First-principles data

Q: What does r²SCAN give for a (100)-oriented surface of Nb2W2Mo3 (C2/m, monoclinic) (5.0-Å-thick slab)?
A: The density of states within about 0.2 eV of the Fermi level is 1.155 states/eV per atom.

Q: What does GGA-PBEsol give for ordered Ru2Si0.5Ge0.5 (Pmn2_1, orthorhombic)?
A: The volume is 13.2 Å³/atom.